{"compound": "AlAgMg2S4", "space_group": "Aem2, No. 39", "method": "LDA", "remark": "doubtful", "orientationally averaged effective hole mass (harmonic average) [mₑ]": 1.135}
{"compound": "Fe2Pt3Pd7", "space_group": "C2/m", "method": "SevenNet-l3i5 (machine-learned potential)", "remark": "without LO-TO splitting", "highest Γ-point phonon frequency [cm^-1]": 229}